We ran PBE+D3(BJ) on a neutral vacancy on the Se sublattice in Al₂TeSe (space group R3m) (28-atom supercell) and found that its avg. 1NN radial relaxation around the defect (+ outward, − inward) is -0.304 Å and its maximum host-atom displacement is 0.342 Å.